Simulation summary

According to HISS, NiPt5Fe4 (P4/mmm) has a density of states within about 0.2 eV of the Fermi level of 0.325 states/eV per atom and a spin polarisation near the Fermi level of -38.54 %.